DFT results

Crystal & System & Theory & Remark & ⁷⁵As nuclear quadrupole coupling constant [MHz] & Voronoi spin population of the atom [electrons] \\
\hline
GaAs (gallium(III) arsenide) & pair made of a C-on-As substitution and a Ga antisite on the As site, charge 0, spin 1/2, about Cs symmetry, nucleus: As with 4 Ga at 2.46 to 2.48 Å, 3.79 Å from the atom with the most spin, mean of 2 alike & r2SCAN on HSE06 geometries & probably depends on the cell's size & 28.2 & 0.027 \\